First-principles data

Task: estimate the PET-OMat-S (machine-learned potential) result for orthorhombic In3Al2P2Sb3 [No. 44].
Answer: bulk elastic modulus 49 GPa

Task: estimate the r²SCAN+D3(BJ) result for In3Ga3S2Se4 [Cm] (-1% uniaxial strain along [100]).
Answer: distance from selenium to the furthest atom in its first coordination sphere 2.632 Å and average lateral strain 0.120 %